Computed values

PBEsol on r2SCAN geometries predicts that the recoil ejection of HfF from the surface of reconstructed bare monoclinic HfO₂(001) with O then replaced by 2 F at 0.9 per nm² (kick along the outward normal to the group HfF as a whole with ligands that it shared with its neighbours, which has 6 Hf-O and 1 F-Hf bonds to the surface and whose Hf lies 1.42 Å below the highest atom, 1.06 nm² cell at 0 K) (remark: not checked against measurements) has an energy required to fully detach neutral HfF without re-optimisation of either fragment of 23.06 eV.
RPBE on r2SCAN geometries gives the recoil ejection of H from the surface of reconstructed amorphous Al₂O₃ with OH (kick along the outward normal to the H atom, which has 1 H-O bond to the surface and is outermost, 1.11 nm² cell at 0 K) (remark: not checked against measurements; a learned potential made the glass) an energy cost of removing a neutral hydrogen atom with all atomic positions fixed of 5.23 eV.
r2SCAN+rVV10 on r2SCAN geometries gives the recoil ejection of Zn from the surface of fluorinated wurtzite ZnO(0001), with 5.6 bridging F per nm² (kick along the outward normal to the Zn atom, which has 3 Zn-O and 2 Zn-F bonds to the surface and lies 1.10 Å below the highest atom, 1.08 nm² cell at 0 K) (remark: not checked against measurements) an energy cost of removing a neutral zinc atom with all atomic positions fixed of 8.51 eV.
PBEsol on r2SCAN geometries gives the recoil ejection of SiF from the surface of (OH + H)/Si(100)-(2×1) (one pair per dimer, all OH on one side of the row, then OH → F at 3.4 nm⁻²) (kick along the outward normal to the group SiF as a whole, which has 3 Si-Si bonds to the surface and whose Si lies 1.51 Å below the highest atom, 1.18 nm² cell at 0 K) (remark: the same calculation in r2SCAN missed its lab check on differences between elements' cohesive energies) an energy required to fully detach neutral SiF without re-optimisation of either fragment of 6.39 eV.
RPBE on r2SCAN geometries gives the recoil ejection of WCl from the surface of pristine W(110) after an uptake of 7.1 Cl atoms nm⁻² (kick along the outward normal to the group WCl as a whole with ligands that it shared with its neighbours, which has 10 W-W, 1 W-Cl and 2 Cl-W bonds to the surface and whose W lies 1.93 Å below the highest atom, 0.85 nm² cell at 0 K) (remark: the same calculation in r2SCAN missed its lab check on differences between elements' cohesive energies) an energy required to fully detach neutral WCl without re-optimisation of either fragment of 9.16 eV.
RPBE on r2SCAN geometries gives the recoil ejection of GeH from the surface of H-terminated Si₀.₅Ge₀.₅(100)-(2×1) (one H per dimer atom) (kick along the outward normal to the group GeH as a whole, which has 3 Ge-Si bonds to the surface and whose Ge lies 1.49 Å below the highest atom, 1.22 nm² cell at 0 K) (remark: not checked against measurements) an energy required to fully detach neutral GeH without re-optimisation of either fragment of 5.64 eV.
r2SCAN+rVV10 on r2SCAN geometries gives the recoil ejection of N from the surface of initially bare cubic TaN(100), then modified (added O: 5.2 per nm²) (kick along the outward normal to the N atom, which has 3 N-Ta bonds to the surface and lies 0.81 Å below the highest atom, 0.77 nm² cell at 0 K) (remark: not checked against measurements; r2SCAN probably overstates the slab's magnetism) an energy cost of removing a neutral nitrogen atom with all atomic positions fixed of 8.18 eV.
RPBE on r2SCAN geometries gives the recoil ejection of As from the surface of pristine In₀.₅Ga₀.₅As(110) (kick along the outward normal to the As atom, which has 2 As-Ga and 1 As-In bonds to the surface and lies 0.18 Å below the highest atom, 1.46 nm² cell at 0 K) (remark: not checked against measurements) an energy cost of removing a neutral arsenic atom with all atomic positions fixed of 4.75 eV.
RPBE on r2SCAN geometries predicts that the recoil ejection of AlF from the surface of pristine Al(110) after an uptake of 8.9 F atoms nm⁻² (kick along the outward normal to the group AlF as a whole with ligands that it shared with its neighbours, which has 7 Al-Al and 1 F-Al bonds to the surface and whose Al lies 4.31 Å below the highest atom, 0.90 nm² cell at 0 K) (remark: the same calculation in r2SCAN missed its lab check on differences between elements' cohesive energies) has an energy required to fully detach neutral AlF without re-optimisation of either fragment of 3.42 eV.
r2SCAN+rVV10 on r2SCAN geometries gives the recoil ejection of SiCl from the surface of (101) face of low-cristobalite SiO₂ carrying 4.9 Cl atoms per nm² (kick along the outward normal to the group SiCl as a whole, which has 3 Si-O bonds to the surface and whose Si lies 1.88 Å below the highest atom, 1.63 nm² cell at 0 K) (remark: not checked against measurements) an energy required to fully detach neutral SiCl without re-optimisation of either fragment of 16.02 eV.
PBEsol on r2SCAN geometries predicts that the recoil ejection of Mo from the surface of initially bare Mo(110), then modified (added S: 1.2 per nm²) (kick along the outward normal to the Mo atom, which has 10 Mo-Mo and 1 Mo-S bonds to the surface and lies 1.66 Å below the highest atom, 0.84 nm² cell at 0 K) (remark: the same calculation in r2SCAN missed its lab check on differences between elements' cohesive energies) has an energy cost of removing a neutral molybdenum atom with all atomic positions fixed of 8.95 eV.
DFT-r2SCAN gives the recoil ejection of InF from the surface of reconstructed amorphous InGaZnO₄ with OH, then OH replaced by F at 3.4 per nm² (kick along the outward normal to the group InF as a whole, which has 4 In-O and 1 In-F bonds to the surface and whose In lies 1.99 Å below the highest atom, 1.16 nm² cell at 0 K) (remark: not checked against measurements; a learned potential made the glass) an energy required to fully detach neutral InF without re-optimisation of either fragment of 8.19 eV.